HfTaSe4 (C2/m), sheet, 3 layers by PBE+D3(BJ) -> electron work function 4.84 eV
In2PSb, (11-20) film, about 8 Å thick (on the ordered crystal's own axes), with As for the outermost P by DFT (PBE) -> electron work function 4.47 eV
ZrSnTe4 (P2/m), sheet, 1 layer by rev-vdW-DF2 -> electron work function 5.42 eV
Bi$_3$Se$_4$, 2D slab by DFT (PBE) -> electron work function 4.55 eV
KHg2 (Imma), (110) surface, 6.7 Å film by revPBE -> electron work function 1.33 eV
(11-20)-oriented ZrNbC$_2$ surface (#166), thickness t = 9.7 Å by DFT (PBE) -> electron work function 3.47 eV
(100)-oriented Fe$_2$CoNi surface (#119), thickness t = 3.5 Å by DFT (PBEsol) -> electron work function 4.41 eV
Ga2AlBi3 (I-4m2), (100) surface, 6.7 Å film by DFT (PBE) -> electron work function 4.37 eV
(110)-oriented bcc Ta surface, thickness t = 4.6 Å by optB88-vdW -> electron work function 4.97 eV; vs experimental value: work function 4.82 eV (bcc, single crystal, (110) face)
(100)-oriented Ti$_2$GeSi$_3$ surface (#5), thickness t = 4.2 Å by DFT (PBEsol) -> electron work function 4.30 eV
(11-20)-oriented EuGe2-type BaSi$_2$ surface, thickness t = 4.1 Å by DFT (PBEsol) -> electron work function 2.95 eV
(11-20)-oriented GeSi$_3$C$_3$Sn surface (#156), thickness t = 8.4 Å by PBE+D3 -> electron work function 4.53 eV